Relaxed structures from a DFT study of a recoiling B atom in BN; hexagonal BN structure, bonded to 3 N, 192-atom cell at 0 K, at r2SCAN+rVV10's lattice, 46° from pointing at a bonded neighbour, on a line that passes 1.0 Å from the N atom 1.0 Å ahead

They can include metastable forms, forms that only their symmetry keeps from distorting, and reference structures, such as a clean host or a free molecule. Many lattices were held, and may come from another functional. Learned potentials proposed many of the starting structures, and made any amorphous part.

A supercell after a recoil (96 B and 96 N atoms), relaxed in r2SCAN:
192
Lattice="0 0 12.9958 7.4954 8.6549 6.4979 -7.4954 8.6549 6.4979" pbc="T T T"
N -0.033 1.392 4.809
B -0.032 2.835 4.762
N -1.281 3.556 4.79
N 1.218 3.556 4.792
B -3.774 4.983 4.815
B -1.281 4.996 4.782
B 1.218 4.996 4.784
B 3.712 4.983 4.822
N -2.538 5.718 4.794
N -0.032 5.719 4.787
N 2.475 5.717 4.798
N -6.006 9.195 6.955
N 5.949 9.194 6.96
B -6.178 7.906 7.454
B 6.121 7.905 7.458
B -4.977 10.021 7.591
B 4.921 10.019 7.599
N -5.05 7.165 7.99
N 4.992 7.164 7.994
B -3.775 7.881 8.027
B 3.718 7.88 8.031
N -3.76 9.315 7.983
N 3.703 9.314 7.99
N -0.028 2.829 8.085
B -1.281 3.553 8.067
B 1.224 3.554 8.067
N -3.787 5.001 8.054
N -1.28 4.992 8.058
N 1.223 4.992 8.056
N 3.73 5 8.055
B -2.53 5.715 8.073
B -0.029 5.712 8.068
B 2.473 5.714 8.072
N -2.53 7.153 8.089
N -0.029 7.153 8.085
N 2.473 7.153 8.089
B -1.278 7.875 8.098
B 1.22 7.875 8.099
N -1.273 9.318 8.122
N 1.217 9.317 8.122
B -2.521 10.04 8.074
B -0.028 10.037 8.137
B 2.465 10.04 8.077
B -0.028 1.404 8.178
N -1.287 3.57 11.23
N 1.221 3.571 11.225
B -3.782 4.996 11.222
B -1.284 4.997 11.235
B 1.217 4.997 11.229
B 3.717 4.997 11.216
N -2.538 5.721 11.235
N -0.033 5.723 11.235
N 2.472 5.721 11.226
B -0.033 2.841 11.335
B -5.035 7.158 11.279
B -2.537 7.155 11.274
B -0.033 7.154 11.274
B 2.47 7.155 11.264
B 4.969 7.158 11.27
N -6.283 7.881 11.304
N -3.788 7.877 11.29
N -1.286 7.874 11.293
N 1.22 7.874 11.286
N 3.722 7.877 11.277
N 6.217 7.881 11.298
B -6.284 9.327 11.296
B -3.791 9.316 11.298
B -1.287 9.308 11.312
B 1.223 9.308 11.306
B 3.726 9.316 11.285
B 6.219 9.327 11.29
N -5.034 10.043 11.3
N -2.538 10.029 11.311
N -0.032 10.022 11.326
N 2.474 10.029 11.302
N 4.97 10.042 11.289
B -5.037 11.484 11.294
B -2.542 11.463 11.316
B -0.031 11.453 11.34
B 2.479 11.463 11.307
B 4.974 11.484 11.287
N -3.781 12.2 11.317
N -1.287 12.168 11.34
N 1.224 12.168 11.335
N 3.719 12.199 11.309
N 2.457 14.352 11.344
B -1.287 13.591 11.431
B 1.225 13.592 11.424
N -2.52 14.353 11.352
N -0.032 1.449 11.533
N -0.031 14.266 11.598
B -0.03 15.671 12.071
N -0.029 15.788 13.689
B -0.028 14.345 14.216
B -1.213 3.499 14.416
B 1.16 3.499 14.412
N -1.284 4.992 14.435
N 1.23 4.992 14.432
N -1.267 13.661 14.423
N 1.211 13.661 14.423
N -0.026 2.812 14.517
B -2.513 5.703 14.499
B -0.027 5.697 14.45
B 2.459 5.703 14.496
N -2.529 7.159 14.517
N -0.027 7.157 14.48
N 2.475 7.159 14.515
B -1.272 7.874 14.496
B 1.218 7.874 14.495
N -1.276 9.323 14.506
N 1.221 9.323 14.506
B -2.518 10.046 14.531
B -0.028 10.04 14.505
B 2.463 10.046 14.532
N -5.019 11.489 14.548
N -2.52 11.491 14.527
N -0.028 11.488 14.501
N 2.465 11.491 14.529
N 4.963 11.489 14.547
B -3.769 12.212 14.543
B -1.272 12.208 14.499
B 1.217 12.208 14.5
B 3.713 12.212 14.543
B -2.52 14.381 14.508
B 2.463 14.383 14.506
N -3.779 4.987 14.578
N 3.725 4.987 14.573
B -3.76 7.884 14.585
B 3.706 7.884 14.584
N -3.772 9.325 14.564
N 3.717 9.325 14.563
B -5.01 10.055 14.596
B 4.954 10.055 14.595
N -5.027 7.163 14.72
N 4.972 7.162 14.719
N -6.269 9.328 14.693
N 6.214 9.328 14.691
B 6.161 7.923 14.849
B -6.216 7.923 14.85
B -1.289 9.323 17.73
B 1.225 9.322 17.731
N -2.539 10.041 17.705
N -0.032 10.039 17.726
N 2.474 10.04 17.706
B -5.032 11.498 17.742
B -2.535 11.487 17.706
B -0.032 11.483 17.728
B 2.47 11.486 17.708
B 4.966 11.497 17.748
N -3.773 12.216 17.679
N -1.28 12.206 17.727
N 1.215 12.206 17.728
N 3.708 12.215 17.683
N -2.525 14.373 17.745
B -5.041 7.132 17.759
B 4.981 7.132 17.764
B -2.546 7.161 17.775
B -0.032 7.16 17.771
B 2.483 7.159 17.778
N -6.385 7.811 17.766
N 6.324 7.812 17.767
N -3.817 7.876 17.767
N -1.291 7.879 17.763
N 1.228 7.878 17.765
N 3.755 7.875 17.771
B -3.811 9.343 17.767
B 3.746 9.341 17.771
N -5.03 10.069 17.838
N 4.965 10.068 17.846
B -1.281 13.647 17.751
B 1.216 13.648 17.753
N -0.033 14.371 17.782
N 2.46 14.373 17.75
B -0.033 15.814 17.79
B -6.273 9.46 18.444
B 6.21 9.459 18.447
N -5.016 11.457 20.789
N 4.962 11.456 20.799
B -3.794 12.183 20.981
B 3.74 12.181 20.99
N -2.519 11.488 21.067
N 2.464 11.487 21.073
N -0.028 11.489 21.176
B -1.279 12.201 21.182
B 1.223 12.201 21.185
B -2.543 14.359 21.217
B 2.488 14.359 21.219
N -1.27 13.664 21.322
N 1.215 13.664 21.323
B -0.028 14.333 21.502
N -0.028 15.884 21.835
B -0.031 16.314 23.34
